First-principles data

With PET-OMat-S (machine-learned potential), we obtain for Al$_{2}$CuAg$_{2}$ (space group C2/m) a G$_{H}$ of 22.55 GPa, a VRH Young's modulus of 62.71 GPa, a ν (Hill average) of 0.391, a longitudinal wave speed c$_{L}$ in a polycrystal of 4.204 km/s, a transverse acoustic velocity v$_{T}$ in polycrystalline form of 1.781 km/s and a Debye temperature Θ$_{D}$ from the average sound velocity of 240.1 K. Calculations on Cd5S3Te2 (space group Imm2) with Stillinger-Weber (force field) yield a G$_{H}$ of 29.24 GPa, a VRH Young's modulus of 73.82 GPa, a ν (Hill average) of 0.262, a longitudinal wave speed c$_{L}$ in a polycrystal of 4.107 km/s, a transverse acoustic velocity v$_{T}$ in polycrystalline form of 2.331 km/s and a Debye temperature Θ$_{D}$ from the average sound velocity of 253.5 K. With SevenNet-0 (machine-learned potential), we obtain for In$_{2}$NiIr$_{2}$Ti$_{3}$Mg (space group Amm2) a G$_{H}$ of 19.95 GPa, a VRH Young's modulus of 56.86 GPa, a ν (Hill average) of 0.425, a longitudinal wave speed c$_{L}$ in a polycrystal of 4.073 km/s, a transverse acoustic velocity v$_{T}$ in polycrystalline form of 1.469 km/s and a Debye temperature Θ$_{D}$ from the average sound velocity of 194.1 K. With PET-MAD-S 1.6 (machine-learned potential), we obtain for Ga$_{5}$As$_{2}$Bi$_{3}$ (space group I$\bar{4}$m2) a G$_{H}$ of 30.43 GPa, a VRH Young's modulus of 75.78 GPa, a c$_{11}$ of 93.71 GPa, a c$_{12}$ of 19.30 GPa, a c$_{13}$ of 36.31 GPa and a c$_{33}$ of 74.72 GPa. Calculations on VTlN$_{2}$ (space group Fd$\bar{3}$m) with r²SCAN yield a G$_{H}$ of 28.86 GPa, a VRH Young's modulus of 80.16 GPa, a c$_{11}$ of 142.8 GPa, a c$_{12}$ of 108.5 GPa and a c$_{44}$ of 40.87 GPa. With PET-OMat-S (machine-learned potential), we obtain for Zn$_{2}$Pu (space group Fd$\bar{3}$m) a G$_{H}$ of 26.77 GPa, a VRH Young's modulus of 69.40 GPa, a c$_{11}$ of 108.6 GPa, a c$_{12}$ of 30.79 GPa, a c$_{44}$ of 20.76 GPa and a ν (Hill average) of 0.296. Calculations on ZnAuY$_{2}$ (space group Fm$\bar{3}$m) with PET-MAD-S 1.6 (machine-learned potential) yield a G$_{H}$ of 30.35 GPa, a VRH Young's modulus of 80.13 GPa, a c$_{11}$ of 105.1 GPa, a c$_{12}$ of 58.83 GPa, a c$_{44}$ of 36.38 GPa and a ν (Hill average) of 0.320. Calculations on EuI2 (space group Pnma) with r²SCAN yield a G$_{H}$ of 9.25 GPa, a VRH Young's modulus of 23.58 GPa, a largest local magnetic moment (spin contribution) of 6.950 Bohr magnetons, a ν (Hill average) of 0.274, a longitudinal wave speed c$_{L}$ in a polycrystal of 2.368 km/s and a transverse acoustic velocity v$_{T}$ in polycrystalline form of 1.320 km/s. Calculations on InSc$_{5}$N$_{6}$ (space group P2/m) with PET-MAD-S 1.6 (machine-learned potential) yield a G$_{H}$ of 145.4 GPa, a VRH Young's modulus of 348.3 GPa, a ν (Hill average) of 0.197, a longitudinal wave speed c$_{L}$ in a polycrystal of 8.701 km/s, a transverse acoustic velocity v$_{T}$ in polycrystalline form of 5.343 km/s and a Debye temperature Θ$_{D}$ from the average sound velocity of 777.7 K. Calculations on Ni$_{2}$Cr$_{2}$C (space group R$\bar{3}$m) with MACE-MPA-0 (machine-learned potential) yield a G$_{H}$ of 64.57 GPa, a VRH Young's modulus of 172.8 GPa, a c$_{11}$ of 260.2 GPa, a c$_{12}$ of 124.1 GPa, a c$_{13}$ of 132.1 GPa and a c$_{33}$ of 313.5 GPa. With MACE-MPA-0 (machine-learned potential), we obtain for Ca8Bi3PO2 (space group Amm2) a G$_{H}$ of 29.58 GPa, a VRH Young's modulus of 72.66 GPa, a ν (Hill average) of 0.228, a longitudinal wave speed c$_{L}$ in a polycrystal of 4.290 km/s, a transverse acoustic velocity v$_{T}$ in polycrystalline form of 2.546 km/s and a Debye temperature Θ$_{D}$ from the average sound velocity of 282.4 K. With PET-OMAD-S (machine-learned potential), we obtain for Hf$_{3}$Si$_{5}$C$_{8}$ (space group P3m1) a G$_{H}$ of 55.21 GPa, a VRH Young's modulus of 149.9 GPa, a c$_{11}$ of 314.6 GPa, a c$_{12}$ of 102.1 GPa, a c$_{13}$ of 98.85 GPa and a c$_{33}$ of 355.6 GPa.